DFT results

According to PET-OMat-S (machine-learned potential), tetragonal ordered Mg$_{0.5}$Cd$_{0.5}$GeP$_2$ (space group I$\bar{4}$) has a bulk modulus of 63 GPa.

At the PET-OMat-S (machine-learned potential) level, tetragonal NbWMo$_2$Si$_8$ (space group P4/mmm) shows a bulk modulus of 195 GPa.

At the MACE-MPA-0 (machine-learned potential) level, Bi2GeTe4 (space group C2/m) shows a bulk modulus of 33 GPa.

According to DFT-PBEsol, rhombohedral HfPd$_2$Te$_6$ (space group R$\bar{3}$) has a bulk modulus of 43 GPa.

According to DFT-PBEsol, tetragonal ZrIrAuZn (space group I$\bar{4}$m2) has a bulk modulus of 189 GPa.

According to DFT-PBEsol, LiYTe2 (space group P-3m1) has a bulk modulus of 35 GPa.

According to DFT-PBEsol, CaCu2In (space group P4/mmm) has a bulk modulus of 65 GPa.

According to PET-OMAD-S (machine-learned potential), cubic ordered Ta$_{0.5}$Nb$_{0.5}$W$_{0.5}$Mo$_{0.5}$ (space group F$\bar{4}$3m) has a bulk modulus of 217 GPa.

At the DFT-PBEsol level, KHCl2 (space group C2/c) shows a bulk modulus of 10 GPa.

According to SevenNet-0 (machine-learned potential), orthorhombic Ti$_2$MnB$_2$ (space group Cmmm) has a bulk modulus of 267 GPa.

At the DFT-PBEsol level, tetragonal ordered W$_{0.5}$Mo$_{0.5}$Pt$_2$ (space group P4/mmm) shows a bulk modulus of 291 GPa.

At the Stillinger-Weber (force field) level, tetragonal ordered Hg$_{0.2}$Zn$_{0.8}$Te (space group I$\bar{4}$m2) shows a bulk modulus of 49 GPa.